Computed values

When Ir2Pt2Cu3 (space group C2/m) is calculated with DFT-PBEsol, the bulk modulus is 245 GPa.
We ran PET-OMat-S (machine-learned potential) on PdSi (palladium monosilicide) (space group Pm-3m) and found that its Debye temperature from elastic constants is 205.2 K.
When K2HfTaO6 (space group P4/mmm) is calculated with DFT-r2SCAN, the lowest optical phonon frequency at Γ (imaginary shown as negative) is 31.20 cm⁻¹.
When CsAs4N3O6 (space group P6/mmm) (+5.4% [1-100]/[11-20] shear strain) is calculated with PET-OMat-S (machine-learned potential), the strain energy per atom is 5.569 meV/atom and the σ_shear is 1.706 GPa.
We ran r2SCAN+rVV10 on Na2OsCl6 (space group R-3) and found that its net spin moment is 0.22 μB per atom.
When CoPtIr2Ge2Si6 (space group Pm) (under biaxial strain of -1% in the (001) plane) is calculated with DFT-r2SCAN, the density of states within about 0.4 eV of the Fermi energy is 0.266 states/eV per atom, the strain energy per atom is 1.511 meV/atom and the average in-plane normal stress (+ tensile, − compressive) is -1.280 GPa.
We ran SevenNet-l3i5 (machine-learned potential) on CoPtNi4Si6 (space group Pmm2) and found that its ΔH_f is -0.50 eV atom⁻¹.
We ran DFT-PBEsol on FeCo2Pt4Ni (space group P2/m) (under biaxial strain of +1% in the (100) plane) and found that its net spin moment is 1.09 μB per atom.